First-principles data

Compound & System & Functional & Remark & Post-impact energy of the relaxed slab and all species leaving it, kinetic energy excluded, with respect to the original slab and the isolated projectile [eV] \\
\hline
bare Si(100), with buckled dimers (p(2×2)) & one impact of a neutral 15 eV Ar atom, incident along the normal, on a line that passes 1.79 Å from Si at the top and 0.84 Å from Si 1.4 Å below the top, slab at 0 K & PBEsol on r2SCAN geometries & not checked against measurements; one trajectory, not a mean; too near zero to tell its sign & 0.10 \\